RPBE ΔSCF on r²SCAN+rVV10 geometries predicts that a surface Pd atom (bonded to 9 Pd, and to C of the adsorbate; 0.1 Å above the adsorbate-free surface's top heavy atom; one of 2 alike) beside intact adsorbed Mo(CO)6 on clean Pd(111) surface (adsorption density 0.95 nm⁻²) (remark: its lab check passed, but had no case like this; at best metastable, as a reacted form is lower) has a core-level Pd 3d5/2 binding energy (from the Fermi level, calibrated to one measured line) of 335.84 eV and a core-level Pd 3d5/2 binding-energy shift (relative to the substrate's own line) of 0.75 eV.